Simulation summary

The reaction MoCl5 → MoCl4* + Cl* at a full inhibitor layer of acetic acid (bound by AcOH → C2H3O2* + ½ H2; 7.6 per nm²) on clean Ru(0001) (simulation cell cross-section 1.57 nm²) was studied in optB88-vdW//r2SCAN+rVV10 (remark: not checked against measurements; the adsorbed precursor is ionized, so this holds only at about one per cell; the inhibitors move aside, over an unknown barrier), where its activation barrier (from the adsorbed state) equals 2.37 eV.
Within LAK on r2SCAN geometries, Si (Fd-3m) with Te on 0.463% of the Si sites (2.3×10²⁰ cm⁻³) (periodic array of neutral dopants, at the undoped r2SCAN lattice, no spin-orbit coupling) (remark: not checked against measurements; its carriers are neither clearly free nor bound) is found to have a magnetic moment per dopant of 0.33 μB, a magnetic moment on Te of 0.01 μB and a magnetic moment on Te's neighbors of 0.07 μB.
The vacancy–H complex (Vac_O–H_i) in m-ZrO2 (lowest-energy configuration for each charge state) was studied in r²SCAN (remark: the supercell may bias an open shell's anisotropy; not checked against measurements), where its slope of the formation energy with tensile biaxial strain in the (001) plane (charge -2, Fermi level at the valence band top) equals -148 meV/% and its slope of the formation energy with tensile strain under uniaxial stress along [100] (charge -2, Fermi level at the valence band top) equals -112 meV/%.
The reaction [C6H6N]* + Hf(MeCp)2Me(OMe) → Me* + [C6H6N]Hf(MeCp)2(OMe) (Hf(MeCp)2Me(OMe) = methoxo(methyl)bis(methylcyclopentadienyl)hafnium) at a full inhibitor layer of aniline (bound by aniline + OH* → C6H6N* + H2O; 4.2 per nm²), less one molecule per cell, on amorphous HfO2 with 6.7 OH/nm² (surface cell area 1.19 nm², p = 10 Pa) was studied in transition-state theory on rev-vdW-DF2//r2SCAN+rVV10 (remark: not checked against measurements; one patch of a glass that a learned potential made; with estimated vibrations), where its log10 of the net rate per site in s⁻¹, ignoring competing reactions (150 °C) equals -24.8, its log10 of the net rate per site in s⁻¹, ignoring competing reactions (250 °C) equals -20.8 and its log10 of the net rate per site in s⁻¹, ignoring competing reactions (350 °C) equals -18.1.
Within optB88-vdW//r2SCAN+rVV10, the reaction O-[C8H11O2Si]* + MoCl5 → O-MoCl4* + [C8H11O2Si]Cl at a full inhibitor layer of trimethoxy(phenyl)silane (bound by SiPh(OMe)3 + H* → SiC8H11O2* + CH4O; 2.1 per nm²) on amorphous SiO2 with 4.1 OH per nm² (1.45 nm² cell) (remark: not checked against measurements; one patch of a glass that a learned potential made; the slab has a lower form) is found to have a reaction energy (from the separated reactants to the adsorbed products) of -0.51 eV and a reaction energy (from the separated reactants to the separated products) of 0.54 eV.
Within r2SCAN+rVV10, a surface Si atom (bonded to H and 3 N; 0.1 Å below the surface's top heavy atom; one of 9 alike) of β-Si3N4(0001) with 6.0 Si-H and 6.0 NH per nm² is found to have a bond length Si-H of 1.48 Å, a shortest bond length Si-N of 1.71 Å and a longest bond length Si-N of 1.73 Å.
(CH3)3CN overlayer on Mo(321) (cell cross-section 1.11 nm^2) was studied in rev-vdW-DF2 (remark: a forced packing, past saturation), where its work function (5.4 per nm²) equals 3.05 eV and its mean Bader charge per adsorbate (5.4 per nm²) equals -0.93 e.
Within HSE06 (relaxed in HSE06), absorbed moisture (a single H2O, molecular or as two -OH groups) in low-density amorphous InGaZnO4 at 5.53 g/cc (at a site beside a void where it rests at charge 0 as two hydroxyls, with O bonded to In at 2.11 Å, In at 2.16 Å, and O bonded to Ga at 1.89 Å, Zn at 2.02 Å, Fermi level at the conduction band minimum, against water vapour) (remark: a learned potential made the glass; not checked against measurements, and a related check on crystals missed; without dispersion; one site in one model) is found to have a formation energy (charge 0) of -1.34 eV.
Within r2SCAN + T-matrix and Boltzmann transport, Zr on Al's site in wurtzite AlN (P63mc) (charge +1, no free-carrier scattering, 1e20 defects/cm³, averaged over directions) (remark: this method missed its lab check on dopants that give free carriers) is found to have a lattice thermal conductivity at 300 K (with only the defect's mass change) of 162 W/(m K).
Within RPBE//r2SCAN+rVV10, the removal of one surface atom as AlBr3(g) on hydroxylated α-Al2O3(0001), with 15.3 bridging OH per nm², after replacing 10.2 OH per nm² by Br (1.37 nm² cell) (remark: not checked against measurements; a rebuilt layer, which a real surface needn't reach; an upper bound) is found to have a removal energy (at the easiest site found, with any ligands taken from the surface) of -0.10 eV.
The (100) surface of Pt2Si (I4/mmm) (axes: 4.0 × 4.0 × 6.0 Å) was studied in rev-vdW-DF2 (remark: not checked against measurements), where its work function equals 5.41 eV. In experiments on Pt2Si (I4/mmm), the work function is 5.6 eV (approximate mid-value of reported values).
Within rev-vdW-DF2, the ScCl3 adsorbate on the Al3Sc(111) slab with mixed Al–Sc termination and a pre-existing Al adlayer of 16.4 atoms/nm² (cell cross-section 1.16 nm^2) (remark: the surface itself rearranges) is found to have a net Bader charge on the adsorbate of -0.87 e, a work function change on adsorption of 0.24 eV and a highest harmonic wavenumber of the adsorbate of 284 cm-1.